Computed values

compound, case, theory, remark, shortest Ir–Ir bond length [Å], maximum Ir–Ir bond length [Å], d(Ir–Se_ads) [Å]
bare Ir(111), "surface Ir atom (bonded to 9 Ir, and to Se of the adsorbate; 0.1 Å above the adsorbate-free surface's top heavy atom; one of 2 alike) beside reacted H2Se (split into Se (on Ir) and 2 × H (on Ir)), coverage 0.98 per nm²", r2SCAN+rVV10, other products may be lower, 2.66, 2.79, 2.43